* gaseous SiH2(SiMe3), name: dihydrido(trimethylsilyl)silicon: B2GP-PLYP-D3(BJ)//ωB97X-D3(BJ) IP_ad 7.00 eV
* orthorhombic HfO2(100) on amorphous SiO2, O atom (bonded to 4 Hf at 2.09 to 2.26 Å; 5.3 Å into the orthorhombic HfO2 from the interface) in a stack: HSE06 (remark: one small model of the interface) ground-state IAO charge of O -0.77 e
* TiN(111), with a full layer of O in the places of the next N, and H on one O in three, Cl atom (bonded to Ti of the surface) of reacted ClF3 (split into Cl (on Ti), 2 × F (on Ti) and HF (with H from the slab, with no bond to the surface)), coverage 1.08 per nm²: r2SCAN+rVV10 (remark: an idealized termination; other products may be lower) d(Cl–Ti_surf) 2.24 Å, Δz above the uppermost heavy atom of the adsorbate-free surface 2.5 Å
* hydroxylated α-Al2O3(0001) surface with 15.3 bridging OH groups per nm², intact adsorbed HfBr4, adsorbate coverage of 0.73 per nm²: r2SCAN on r2SCAN+rVV10 geometries change in vacuum level on adsorption (after minus before) 2.08 eV